Computed values

When the triclinic DyCuW2O8 (100) surface (space group No. 2) (terminated by a half-occupied layer of CuO2, with O beneath) is calculated with DFT-r2SCAN (remark: 4f levels left out), the computed gap at face is 1.32 eV.